First-principles data

TiVAl2 [P4/mmm], (110) surface, 5.8 Å film
functional: LDA
DOS near E_F (about ±0.2 eV): 0.808 states/eV per atom
electron spin polarization in an energy window around E_F: -23.83 %
maximum spin magnetic moment on a single atom: 1.080 μB

Cu₄Pt [I4/m], (001) slab, thickness t = 7.4 Å
functional: SOGGA
DOS near E_F (about ±0.2 eV): 0.358 states/eV per atom

Ag₄Au, slab cut parallel to the (101̄1) plane, ~10 Å thick ({733} of the parent cubic lattice)
functional: PBEsol
DOS near E_F (about ±0.2 eV): 0.259 states/eV per atom

Ge₄NiPt₅ [Amm2], (010) slab, thickness t = 5.2 Å
functional: HSE06
remark: doubtful
DOS near E_F (about ±0.2 eV): 0.398 states/eV per atom

Au3CuIn [P21/c], (001) surface, 4.2 Å film
functional: PBEsol
DOS near E_F (about ±0.2 eV): 0.314 states/eV per atom

As₂SSc₃ [P3̄m1], (101̄0) slab, thickness t = 9.8 Å
functional: PBEsol
DOS near E_F (about ±0.2 eV): 0.789 states/eV per atom

Ag₂Ti [P6/mmm]
functional: HSE06
DOS near E_F (about ±0.2 eV): 0.632 states/eV per atom
average Fermi velocity: 5.115 10⁵ m/s

AlIr₂W [P4/mmm], (110) slab, thickness t = 6.0 Å
functional: HSE06
DOS near E_F (about ±0.2 eV): 0.580 states/eV per atom